{"compound": "a-ZrO2 on a-Al2O3", "system": "Al atom (bonded to 4 O at 1.76 to 1.82 Å; 2.7 Å from the defect's centre; 3.1 Å into the amorphous Al2O3 from the interface) at an O vacancy (charge +2; 4.2 Å into the amorphous Al2O3 from the interface) in a stack", "method": "hybrid DFT (HSE06)", "remark": "one small model of the interface; includes a wider rearrangement of the stack", "ground-state intrinsic atomic orbital (IAO) charge on the aluminum atom [e]": 1.34}
{"compound": "Al2O3 on GaN(0001)", "system": "Al atom (bonded to 1 H at 1.67 Å and 4 O at 1.82 to 1.93 Å; bonded to the added H; 2.0 Å into the amorphous Al2O3 from the interface at the Ga face (0001) of GaN) at an O vacancy with added 2 H (charge 0; 0.7 Å into the amorphous Al2O3 from the interface at the Ga face (0001) of GaN) in a stack", "method": "hybrid DFT (HSE06)", "remark": "one small model of the interface; the glass has partly ordered", "ground-state intrinsic atomic orbital (IAO) charge on the aluminum atom [e]": 1.19}